crystal  symmetry  functional  remark  net moment [μB/atom]
Nd3Ag4Sn4  Immm  r²SCAN  4f moments left out  0.00
GaAlSb2  #115  r²SCAN  -  0.00
DyNi47Cu16  #139  r²SCAN  4f moments left out  0.40
Ca3MgO4  Cmmm  r²SCAN  -  0.00
SrPb2Cl6  Pnma  r²SCAN  -  0.00
La4CoBr5  #12  r²SCAN  -  0.00
Ga8ZrGe3Br32  #12  HSE06+D3  the magnetic order is undecided  0.05
Mg2Ni3O8  #12  r2SCAN+U  -  0.00
Al(IO3)3  P63  r²SCAN  -  0.00
CaMgSb  #129  PBEsol  -  0.00
LiY27B53  #187  r²SCAN  -  0.00
PdV2O6  C2/c  r2SCANh  -  0.00
BaSr2(AsO4)2  #166  r²SCAN  -  0.00
In2GeSe2  P-3m1  r2SCAN+rVV10  -  0.00
Sc2CuAl3  #194  r²SCAN  the magnetic order is undecided  0.06
SrAu2In2  #129  r²SCAN  -  0.00